Cs$_{3}$KRe$_{2}$O$_{8}$ (space group C2/m); DFT (r2SCAN); conduction-band effective mass: 11.00 m0
HfTi4In5 (space group P4/mmm); DFT (r2SCAN); logarithmic derivative of the magnetic moment with respect to volume: 2.86; bulk modulus −V(∂P/∂V): 94.5 GPa